First-principles data

formula & symmetry & system & theory & remark & result \\
\hline
amorphous indium zinc oxide with an atomic In:Zn ratio of 5:1 & - & O atom (of a hydroxyl; neighbours Zn at 2.03 Å (which has 5 O), In at 2.18 Å (6 O), In at 2.36 Å (6 O); H at 1.000 Å; 1.0 Å from the defect) at interstitial H (charge -1; as a hydroxyl; nearest metals Zn at 2.5 Å, In at 2.6 Å, In at 2.8 Å, In at 2.9 Å and In at 2.9 Å) & LAK on r2SCAN geometries & such values missed their lab check; a learned potential made the glass; it may ionize in a larger cell; metals trap two of the electrons, and in HSE06 such forms are almost never as stable as charge +1; includes a lasting rearrangement of the glass & ¹⁷O quadrupole coupling constant (C_Q) -3.96 MHz; EFG tensor asymmetry 0.54 \\
zincblende indium phosphide & - & Nb_In & r2SCAN+rVV10 with HSE06 band edges & - & most positive thermodynamically stable charge state 2 e; lowest charge state that is stable 0.00 e \\
CO2(ads) on Mo(110) & - & - & r2SCAN+rVV10//rev-vdW-DF2 & the same calculation in rev-vdW-DF2 missed its lab check on binding energies & free energy of adsorption with harmonic vibrational contributions at 200 °C and 10 Pa -0.59 eV; free energy of adsorption with harmonic vibrational contributions at 300 °C and 10 Pa -0.34 eV; free energy of adsorption with harmonic vibrational contributions at 400 °C and 10 Pa -0.09 eV \\
HfO2:Sc (Pca2₁, 6.25% cation-site substitution, 1.56% of O sites vacant for charge balance) & - & (111) layer strained biaxially by -3%, random alloy modelled by a single Hf30Sc2O63 SQS, no domain walls, long axis as 1 and polarization direction as 3, fluorite taken as the nonpolar reference & r2SCAN+rVV10 & - & clamped-ion piezoelectric coefficient e33 0.60 C m⁻²; ion-relaxation contribution to e33 -2.43 C m⁻²; C33 (clamped-ion) 485 GPa \\
CHNH2 adsorbed on the Al/Ni termination of NiAl(110) & - & - & optB88-vdW//rev-vdW-DF2 & the same calculation in rev-vdW-DF2 missed its lab check & formation energy referenced to gas-phase CH4, NH3 and H2 1.39 eV \\
Cu & Fm-3m & Os on Cu's site at the 1/2⟨110⟩ edge dislocation, Burgers vector 1/2⟨110⟩, line along ⟨112⟩, glide plane (111), one defect per 8.7 Å of line & DFT (PBEsol) & the same calculation in r2SCAN missed its lab check & segregation energy to the dislocation, sign chosen so that positive means attraction 0.05 eV \\
4H-silicon carbide & - & Fe_i, net magnetization 3 μB (q = +1), 2 μB (q = 0), metastable geometry for q = +1 & r2SCAN meta-GGA & such values missed their lab check & PL FWHM (0 K, electron capture, initial charge +1) 0.37 eV \\
rutile titanium dioxide & P42/mnm, tetragonal & W_Ti, charge +1, spin 1/2, about D2h symmetry, nucleus: W with 6 O at 1.91 to 1.98 Å, part of the defect and with the most spin & DD-PBE0 on HSE06 geometries & transition-metal guests' couplings missed their lab check; the orbital term is left out, and may be large; the isotropic part lacks core polarization & axial part b of the tungsten-183 hyperfine interaction (A∥ = a_iso + 2b) -26.2 MHz \\
gas-phase reaction Ge(NHMe)4 → GeH(NHMe)3 + HN=CH2 & - & - & r2SCAN-D4//PBE0-D3(BJ) & not checked against measurements & ΔH‡ (298 K), one step 284.6 kJ mol⁻¹ \\
wurtzite ZnO & P63mc & N on O's site next to a vacancy of Zn, charge 0, spin 1/2, about C1 symmetry, nucleus: Zn with 4 O at 1.94 to 2.06 Å, 2.89 Å from the atom with the most spin & PBEsol on HSE06 geometries & this charge is never the stable one; the isotropic part lacks core polarization & ⁶⁷Zn Fermi contact parameter a 0.72 MHz; ⁶⁷Zn anisotropic hyperfine constant b (A∥ = a + 2b) 1.01 MHz \\
SiO2 on 4H-SiC(1-100) & - & C atom (bonded to 3 Si at 1.79 Å; 0.0 Å from the defect's centre; 1.2 Å into the 4H-SiC from the interface) at a C dangling bond (backed by three Si) (charge -1; 1.2 Å into the 4H-SiC from the interface) in a stack & PBEsol ΔSCF on HSE06 geometries & atoms' shifts narrowly missed their lab check; one small model of the interface & EB(C 1s) − ⟨EB⟩(C 1s inside defect-free 4H-SiC) -1.99 eV; ΔE_init(C 1s) relative to the mean binding energy inside defect-free 4H-SiC -1.93 eV; C 1s binding energy shift due to final-state effects, relative to the average inside the 4H-SiC with the defect absent -0.06 eV \\
SiH3N(CH3)2_ad on the Si-terminated (112) facet of tetragonal MoSi2 in the presence of 16.9 preadsorbed silicon atoms per nm² & - & supercell area of 1.24 nm² & optB88-vdW//rev-vdW-DF2 & the same calculation in rev-vdW-DF2 missed its lab check on clean surfaces; the surface itself rearranges; the layer has a lower arrangement that the search missed & adsorption energy E_ads (negative = bound) -1.33 eV; weakening of adsorption relative to the clean surface (positive if weaker) -0.03 eV \\